Simulation summary

The Si–N complex (Si_Hf–N_O) in HfZrO₄ [Pc] (polar orthorhombic phase, Hf and Zr in alternate (001) planes, charge 0, spin 1/2, on the O site with 2 Hf and 1 Zr at a mean 2.11 Å, about C1 symmetry, nucleus: O with 1 Si at 1.72 Å, 1 Hf at 2.18 Å and 1 Zr at 2.52 Å, 2.4 Å from the atom with the most spin) was studied in r²SCAN on HSE06 geometries (remark: this charge is never the stable one; in a test radical the isotropic part was over 25% off the all-electron value), where its isotropic ¹⁷O HFCC equals -35.3 MHz and its anisotropic part b of the ¹⁷O hyperfine interaction (A∥ = a_iso + 2b) equals -14.2 MHz.
Within HSE06, the W–C complex (W_Hf–C_O) in baddeleyite-type HfO₂ (charge -1, spin 1/2, on the O site with 4 Hf at a mean 2.20 Å, about C1 symmetry, nucleus: O with 3 Hf at 2.06 to 2.10 Å and 1 W at 2.71 Å, 2.71 Å from the atom with the most spin) is found to have an isotropic ¹⁷O HFCC of -19.6 MHz, an anisotropic part b of the ¹⁷O hyperfine interaction (A∥ = a_iso + 2b) of -3.80 MHz, a quadrupolar coupling constant χ of oxygen-17 of 1.64 MHz, a quadrupole asymmetry parameter of 0.42, an atomic spin population (Voronoi partitioning) of 0.030 electrons and a s contribution to the site's PAW-sphere spin magnetisation of 0.002 electrons.